crystal	case	functional	remark	isotropic hyperfine coupling constant of ¹⁸¹Ta [MHz]
β-silicon nitride	Taᵢ, charge 0, spin 1/2, about S6 symmetry, nucleus: Ta with 6 N at 2.44 Å and 6 Si at 2.76 Å, part of the defect and with the most spin	PBEsol on HSE06 geometries	transition-metal guests' couplings missed their lab check; much of the isotropic part may be the PAW potential's error; the PAW potential made test molecules' isotropic parts too large; the orbital term is left out, and may be large; the isotropic part lacks core polarization	1923